Simulation summary

Compound	Symmetry	Theory	Result
monoclinic Ag₃Ba₆N	#14	r2SCAN	E_form -0.28 eV/atom
Sr3NpO6	R-3	r2SCAN shifted to the HSE06 gap	static refractive index n(0) 1.84; high-frequency dielectric constant 3.38; RI at 589 nm 1.87; Δn(λ → ∞) 0.019; optical birefringence at 589 nm 0.021; νd 37
hexagonal GaNi	#191	r2SCAN	Ni-3d N(EF) per eV per Ni atom 0.43; Ga-4s N(EF) per eV per Ga atom 0.025; Ga-4p N(EF) per eV per Ga atom 0.25
orthorhombic IrRhY₂Si₄	#38	r2SCAN	EFG tensor eigenvalue Vzz for Rh 1.45 ×10²¹ V/m²; EFG asymmetry parameter η at the Rh site 0.63
rhombohedral Ga₂RhSr	#166	r2SCAN	plasma frequency ωp 4.96 eV; r.m.s. Fermi speed 6.45 ×10⁵ m/s; ρ0λ product 14.9 ×10⁻¹⁶ Ω m²; lowest plasma frequency ωp 1.70 eV; maximum plasma frequency 5.96 eV; product of resistivity and electron mean free path along the most favourable axis 10.6 ×10⁻¹⁶ Ω m²
orthorhombic Al₂Pd₅	#72	r2SCAN	Pd-4d N(EF) per eV per Pd atom 0.22; Al-3p N(EF) per eV per Al atom 0.29
tetragonal CoBiO₃	#99	r2SCAN+U	Bi 6s orbital occupancy per atom 1.7; centre of gravity of the occupied Bi 6s states with respect to the top of the valence band -8.33 eV; Bi 6p orbital occupancy per atom 1.3; centre of gravity of the occupied Bi 6p states with respect to the top of the valence band -3.47 eV; Co 3d orbital occupancy per atom 6.9; centre of gravity of the occupied Co 3d states with respect to the top of the valence band -4.06 eV
Ca3Ag2Sn3	Cmcm	r2SCAN	optical dielectric constant (real part, 633 nm) 5.2; imaginary part of the dielectric function at 633 nm 20
orthorhombic Ir₂CoCr	#63	r2SCAN	DOS at EF with SOC 0.65 per eV per atom; spin-orbit-corrected cohesive energy E_coh 5.36 eV/atom
rhombohedral RuCu₃K₂F₁₂	#166	r2SCAN+U	EFG tensor eigenvalue Vzz for K 0.40 ×10²¹ V/m²; EFG asymmetry parameter η at the K site 0.03; K quadrupolar coupling constant CQ (absolute value) 0.581 MHz; highest zero-field quadrupole resonance frequency of the K nuclei 0.291 MHz; EFG tensor eigenvalue Vzz for Cu -22.1 ×10²¹ V/m²; EFG asymmetry parameter η at the Cu site 0.10
monoclinic MgEuSi₂O₆	#15	HSE06	computed lowest direct bandgap 2.90 eV
Fe7Co	Im-3m	r2SCAN	magnetization 2.55 T; degree of spin polarisation at the Fermi energy -64 %